Computed values

According to r2SCAN+rVV10, hexagonal Al₂Ni₄ZrSc [P6̄m2] has a mean atomic volume of 14 Å3/atom.

According to HISS, orthorhombic Ir₂VTaO₈ [Immm] ((001) plane strained biaxially by -0.5%) has a mean atomic volume of 10 Å3/atom.